{"formula": "monoclinic ordered CdSe₀.₃₇₅Te₀.₆₂₅", "sg": "Pm, #6", "case": "Pm order with 50% unlike pairs", "xc": "DFT-HSE06", "remark": "doubtful: it includes the strain energy of another functional's geometry", "energy difference ΔE with respect to the Pm arrangement having 46% dissimilar-atom pairs [meV atom⁻¹]": -4.265}